Compound & Symmetry & Case & Method & Result \\
\hline
columbium carbide & Fm-3m, #225 & vacancy-mediated migration of Cr, on Nb's site, paired with a vacancy of Nb & PBEsol on r2SCAN geometries & magnetic moment of Cr (at the transition state) 0 μB \\
cobalt disilicide & Fm-3m, #225 & vacancy-mediated migration of Cr, on Co's site, paired with a vacancy of Co & RPBE on r2SCAN geometries & magnetic moment of Cr (in the lowest state) 0.84 μB \\